Calculated properties

[HSE06] Si vacancy with added 2 H near the interface of HfO2/SiO2 on Si0.75Ge0.25(001) strained to Si, interface 1 (upper (001) face of Si0.75Ge0.25 under SiO2), 3.1 Å into Si0.75Ge0.25 (remark: one site in one model; this method missed its lab check): transition level above valence band of Si0.75Ge0.25 (0/-1) = 0.72 eV
[HSE06] O vacancy near the interface of SiO2 on Si0.75Ge0.25(001) strained to Si, 4.5 Å deep in the a-SiO2 layer measured from interface 2, bonded to 2 Si (remark: one site in one model; one charge is only metastable; not converged with the cell's size; this method missed its lab check): transition level above valence band of Si0.75Ge0.25 (+2/+1) = -0.11 eV, transition level below conduction band of Si0.75Ge0.25 (+2/+1) = 1.03 eV, transition level above valence band of amorphous SiO2 (+2/+1) = 4.01 eV, transition level below conduction band of amorphous SiO2 (+2/+1) = 3.46 eV, transition level above valence band of Si0.75Ge0.25 (+2/0) = -1.12 eV, transition level below conduction band of Si0.75Ge0.25 (+2/0) = 2.04 eV
[r2SCAN] H interstitial at the interface of coherently strained Si0.75Ge0.25 on Si(001), depth 1.3 Å in Si0.75Ge0.25 (interface 1), 2-fold Si coordination for q = +1, 1-fold for q = -1 (remark: one site in one model; a metastable level in HSE06; the same calculation in HSE06 missed its lab check): transition level above valence band of Si0.75Ge0.25 (0/-1) = 0.21 eV